[GGA-PBEsol] SrCaRu2O6 [I-42m]: cell volume per atom = 12 A^3/atom